Simulation summary

TiSnS4, sheet
functional: DFT-LDA
density of states within about 0.2 eV of the Fermi energy: 0.160 states/eV per atom

TiMoS3Se [P3m1, no. 156], -1% uniaxial strain along [11-20]
functional: PBE+D3(BJ)
density of states within about 0.2 eV of the Fermi energy: 0.196 states/eV per atom

Ta3SiC4 [P-43m], +3% uniaxial strain along [001]
functional: MS2
density of states within about 0.2 eV of the Fermi energy: 0.541 states/eV per atom

Ag3Cu3Al2 [Pm, no. 6]
functional: GGA-PBEsol
density of states within about 0.2 eV of the Fermi energy: 0.275 states/eV per atom

CoAgCu [Imm2], at 1.5 GPa
functional: DFT-LDA
remark: doubtful: the average over energy may be far from the value at the Fermi level itself, and can even change the other way
density of states within about 0.2 eV of the Fermi energy: 1.381 states/eV per atom

ZrMoN2 [P-6m2, no. 187]
functional: GGA-PBEsol
density of states within about 0.2 eV of the Fermi energy: 0.515 states/eV per atom
average Fermi velocity: 2.710 10⁵ m/s

MoAs [I41md], +0.5% biaxial strain in the (001) plane
functional: r²SCAN+rVV10
density of states within about 0.2 eV of the Fermi energy: 0.633 states/eV per atom
average Fermi velocity: 3.772 10⁵ m/s

HfNbN2 [P4/mmm, no. 123]
functional: GGA-PBEsol
density of states within about 0.2 eV of the Fermi energy: 0.416 states/eV per atom
average Fermi velocity: 8.845 10⁵ m/s

ZrSi [Fm-3m, no. 225]
functional: WC
density of states within about 0.2 eV of the Fermi energy: 0.255 states/eV per atom
average Fermi velocity: 4.371 10⁵ m/s

AgSb [P63/mmc, no. 194]
functional: GGA-PBEsol
density of states within about 0.2 eV of the Fermi energy: 0.425 states/eV per atom
average Fermi velocity: 8.146 10⁵ m/s

NbMoCN [R3m], -1% biaxial strain in the (0001) plane
functional: GGA-PBE
density of states within about 0.2 eV of the Fermi energy: 0.371 states/eV per atom
average Fermi velocity: 5.409 10⁵ m/s
energy difference ΔE with respect to the unstrained lattice: 3.877 meV per atom
mean in-plane normal stress in the tension-positive convention: -5.584 GPa

Ta4Ge3 [C2/m, no. 12]
functional: SCAN
density of states within about 0.2 eV of the Fermi energy: 0.626 states/eV per atom